{"formula": "H-terminated Si(110) (one H per surface Si atom)", "case": "etch step (*Si)(*SiH)SiI2 → the surface without it + SiI2(g) (SiI2 leaving; once the site has reacted with 1 HI), A_cell = 1.25 nm²", "xc": "r²SCAN+rVV10", "remark": "this method missed its lab check on desorption", "reaction energy (to the separated products) [eV]": 0.93, "desorption energy of the gaseous product [eV]": 0.58}
{"formula": "amorphous SnO2", "case": "one Ne atom", "xc": "r²SCAN+rVV10", "remark": "not checked against measurements; a learned potential made the glass", "barrier to permeation (highest point of the easiest path through the glass, relative to the free gas, median over 5 cells) [eV]": 2.70, "barrier to permeation with zero-point energy (highest point of the easiest path through the glass, relative to the free gas, median over 5 cells) [eV]": 2.76, "barrier to diffusion (highest point of the easiest path through the glass, relative to the lowest site, median over 5 cells) [eV]": 2.23, "barrier to diffusion with zero-point energy (highest point of the easiest path through the glass, relative to the lowest site, median over 5 cells) [eV]": 2.24}
{"formula": "SiH3OCH(CH3)2(ads) → SiH2OCH(CH3)2(ads) + H(ads) on Ti5Si3(0001) with mixed Si/Ti termination", "xc": "RPBE//rev-vdW-DF2", "remark": "the program warned about an electronic state; the saddle has no imaginary mode on a rigid slab; the barrier may be too low, as DFT didn't follow the whole path; it probably has a faster way to split; the saddle is mainly another motion than the bond's breaking", "activation barrier from the adsorbed reactant [eV]": 0.40}
{"formula": "Nb(CH3)3Cl2 + HI → Nb(CH3)2Cl2I + CH4 (gas-phase protonolysis)", "xc": "r²SCAN-D4//ωB97X-D3(BJ)", "remark": "the same calculation in ωB97M-V missed its lab check on transition metals' reaction enthalpies", "reaction enthalpy at 298 K [kJ/mol]": -145.3}
{"formula": "α-cristobalite SiO2 (101) with silanol number α_OH = 4.9 nm⁻² (single silanols)", "case": "adsorbed product of the step O-SiH3* + H2O2 → O-SiH2(OOH)* + H2 (earlier: SiH3(NiPr2) binds at O-H and loses NiPr2 as HNiPr2), adsorbed at an areal density of 0.61/nm²", "xc": "r²SCAN on r²SCAN+rVV10 geometries", "remark": "the product may have lower forms", "shift of the vacuum level by the adsorbate (relative to the adsorbate-free surface) [eV]": 0.12}
{"formula": "HCHO* on Ir(111) at an EtCp precoverage of 1.9 nm⁻²", "case": "slab cell with a surface area of 1.61 nm²", "xc": "rev-vdW-DF2", "shortest bond from adsorbate C to surface Ir [Å]": 2.10, "shortest bond from adsorbate O to surface Ir [Å]": 2.22, "C-H bond length within the adsorbate [Å]": 1.10, "C-O bond length within the adsorbate [Å]": 1.42}
{"formula": "monoclinic HfO2", "sg": "P21/c, no. 14", "case": "Ba atom occupying a Hf lattice site complexed with interstitial Cu, charge +1, spin 1, about C1 symmetry, nucleus: Cu with 4 O at 1.90 to 1.93 Å and 2 Hf at 2.55 to 2.56 Å, part of the defect and with the most spin", "xc": "r²SCAN on HSE06 geometries", "remark": "not checked against measurements", "quadrupole coupling eQVzz/h of ⁶³Cu [MHz]": 9.55}
{"formula": "gaseous CuCl(PH3)", "case": "name: chloro(phosphine)copper", "xc": "G0W0@ωB97X-D3(BJ)//ωB97X-D3(BJ)", "remark": "not checked against measurements", "binding energy of occupied level 7 (counted from the highest, with levels of like energy grouped) [eV]": 15.7, "binding energy of occupied level 8 (counted from the highest, with levels of like energy grouped) [eV]": 22.7, "binding energy of occupied level 9 (counted from the highest, with levels of like energy grouped) [eV]": 22.8}